{"compound": "bare MgO(100)", "system": "ordered monolayer of the alcohol C12H26O (R-OH → RO* + H*, R = dodecyl, H* on a surface anion), 3.25 molecules per nm², 2 per cell", "method": "optB88-vdW on rev-vdW-DF2 geometries", "remark": "this kind of calculation missed its lab check; such changes were mostly too negative; protons moved, so the layer isn't quite the equation's product", "WF shift vs. uncoated substrate (flat-band vacuum-level step) [eV]": 0.04}